First-principles data

## KNaTe2Zn (#119)
evGW0@r2SCAN results
calculated minimum direct band gap: 2.285 eV

## wolframite-type O4ScTa, -1% uniaxial strain along [010]
HSE12s+SOC results
calculated minimum direct band gap: 6.213 eV
strain energy: 0.695 meV per atom
longitudinal stress in uniaxial tension (+) or compression (−): -1.933 GPa

## GeIn2Te (#122), -0.8% biaxial strain in the (001) plane
HSE06 results
calculated minimum direct band gap: 0.435 eV

## Al3AsP2 (#31), on the lattice of Ga3P2As
r2SCAN results
calculated minimum direct band gap: 1.626 eV

## Ga5InP6 (#157)
SCAN+rVV10 results
calculated minimum direct band gap: 1.566 eV

## CdTe2Zn (#156)
r2SCAN results
calculated minimum direct band gap: 1.258 eV

## PbS2 (I4/mcm), on the lattice of PbSe2
N12 results
calculated minimum direct band gap: 0.615 eV

## In2N5Sc2Y (#160)
MN12-SX results
calculated minimum direct band gap: 2.718 eV

## Li3NbO4 (I4/mmm)
HSE06 results
calculated minimum direct band gap: 2.717 eV

## AlAsInP (#156), +3% shear strain between [1-100] and [0001]
PBEsol results
calculated minimum direct band gap: 0.844 eV

## Ge3Pt4SiTi4 (#25)
r2SCAN results
calculated minimum direct band gap: 1.094 eV

## AsGaIn2PSb (#8), +2.25% shear strain between [100] and [010]
HISS results
calculated minimum direct band gap: 0.876 eV
strain energy: 1.265 meV per atom
shear stress component: 0.659 GPa

## GeO4Ti (#65)
DD-PBE0 results
calculated minimum direct band gap: 2.800 eV

## Pb4S2SeTe (#99), +4.5% uniaxial strain along [100]
MS-PBEl results
remark: doubtful: the gap is so narrow that the bands may be crossed or inverted
calculated minimum direct band gap: 0.660 eV

## AsGaInSb (#25)
HSE06 results
calculated minimum direct band gap: 0.299 eV

## Ge3Si (#12)
PBEsol results
calculated minimum direct band gap: 0.464 eV